DFT results

InNbO₄ (space group F4̄3m), in the unit cell of YNbO₄ | WC | lowest optical phonon at the zone centre (negative if imaginary) 115.7 cm⁻¹
In2PBi (space group I-42d) | r2SCAN meta-GGA | lowest optical phonon at the zone centre (negative if imaginary) 36.32 cm⁻¹ | mean lattice thermal conductivity at 300 K 6.059 W/(m K) | lattice thermal conductivity across the c axis at 300 K 6.381 W/(m K) | lattice thermal conductivity along the c axis at 300 K 5.413 W/(m K) | mean lattice thermal conductivity at 300 K with a single isotope of each element 6.064 W/(m K)
Ga5PAsSb3 (space group R3m), on the lattice of In5PAsSb3 | PET-OMat-S (machine-learned potential) | lowest optical phonon at the zone centre (negative if imaginary) 34.28 cm⁻¹
CsSnAlF6 (space group P1) | PET-MAD-S 1.6+D3(BJ) (machine-learned potential) | lowest optical phonon at the zone centre (negative if imaginary) 32.37 cm⁻¹
Mo₄Ir₃Pt (space group Fmm2) | DFT (PBEsol) | lowest optical phonon at the zone centre (negative if imaginary) 113.2 cm⁻¹ | electron-phonon coupling constant λ 0.363 | electrons' mean free path at 300 K 8.888 nm
W₂RhNi (space group Pmm2) | MACE-MPA-0 (machine-learned potential) | lowest optical phonon at the zone centre (negative if imaginary) 63.51 cm⁻¹
InGaS₃ (space group Cmc2₁) | PET-MAD-S 1.6+D3(BJ) (machine-learned potential) | lowest optical phonon at the zone centre (negative if imaginary) 43.37 cm⁻¹
RuO₄ (space group I4̄2m) | rVV10 | lowest optical phonon at the zone centre (negative if imaginary) 92.82 cm⁻¹